* gas-phase reaction AlHMe2 + NH3 → AlMe2(NH2) + H2: ωB97M(2)//PBE0-D3(BJ) (remark: not checked against measurements) ΔH(298 K) of reaction -87.5 kJ mol⁻¹
* gas-phase ligand exchange Al(CH3CH(CH3)O)(CH3)2 + SiH3N(CH3)2 → Al(CH3CH(CH3)O)(N(CH3)2)(CH3) + SiH3CH3: PBE0-D3(BJ)//ωB97X-D3(BJ) (remark: not checked against measurements) molar reaction enthalpy Δ$_{r}$H at T = 298 K -39.9 kJ mol⁻¹
* gas-phase reaction GeH3(NHtBu) → GeH2 + tBuNH2: PBE0-D3(BJ) (remark: not checked against measurements) ΔH(298 K) of reaction 150.5 kJ mol⁻¹, reaction entropy ΔS$_{r}$ (298 K, 1 bar) 156 J/(mol K)
* gas-phase reaction Mo(N(CH3)2)4 + cyclo[CH2SiH2CH2SiH2] → Mo(CH2SiH2CH2SiH2N(CH3)2)(N(CH3)2)3, second reactant: a molecular model of a carbosilane ring of two Si; surface modeled: a low-k organosilicate: r2SCAN-D4//ωB97X-D3(BJ) (remark: not checked against measurements) molar reaction enthalpy Δ$_{r}$H at T = 298 K -56.4 kJ mol⁻¹